Computed values

When CuCN2 [Cmcm, #63] is calculated with r2SCAN, the Cu 3d orbital occupancy per atom is 9.4, the band center ε_3d − E_VBM of occupied Cu states is -2.62 eV, the C 2p orbital occupancy per atom is 1.9, the band center ε_2p − E_VBM of occupied C states is -5.87 eV, the N 2p orbital occupancy per atom is 4.0 and the band center ε_2p − E_VBM of occupied N states is -4.96 eV.